- CsAs2S3 (Pmmn): DFT-r2SCAN magnetic moment 0.00 μB per atom